Computed values

| compound | symmetry | method | average distance d$_{avg}$ from Cd to the 8 nearest atoms [Å] |
|---|---|---|---|
| Au$_{7}$Cd$_{2}$Ga$_{2}$ | C2/m, no. 12 | GGA-PBEsol | 2.944 |